transition-state theory on rev-vdW-DF2//r²SCAN+rVV10 run on amorphous SiO2 with 4.1×10¹⁴ F atoms/cm², ligand transfer F* + HBr → Br* + HF, which hands Br to a top Si atom (originally bonded to 3 O and 1 F), periodic surface cell, 1.45 nm² in area (remark: r2SCAN+rVV10 missed its lab check on barriers; one patch of a glass that a learned potential made; the surface is metastable, as it has a lower form) finished: log10 of the rate in s⁻¹ at which a free site reacts over the barrier with the gas at 1 Torr, 150 °C = -16.1, log10 of the rate in s⁻¹ at which a free site reacts over the barrier with the gas at 1 Torr, 250 °C = -12.5, log10 of the rate in s⁻¹ at which a free site reacts over the barrier with the gas at 1 Torr, 350 °C = -10.1, log10(k/s⁻¹) from the adsorbed state at 150 °C = -9.8, log10(k/s⁻¹) from the adsorbed state at 250 °C = -5.8, log10(k/s⁻¹) from the adsorbed state at 350 °C = -3.0
transition-state theory on RPBE//r²SCAN+rVV10 run on β-Si3N4(0001) (F: 6.0 nm⁻², NH: 6.0 nm⁻²), etch step (*N)2SiF2 + COF2(g) → (*N)SiF3 + *N(COF) (COF2 breaking the Si-N back bond; once the site has reacted with 1 HF; the site also has a dative bond to *NH2), simulation box with 1.50 nm² in-plane area (remark: r2SCAN+rVV10 missed its lab check on barriers) finished: log base 10 of the number of barrier crossings per second per open site from the gas at 25 °C and 1 Torr = -37.0, log base 10 of the number of barrier crossings per second per open site from the gas at 250 °C and 1 Torr = -21.2, log base 10 of the number of barrier crossings per second per open site from the gas at 600 °C and 1 Torr = -12.6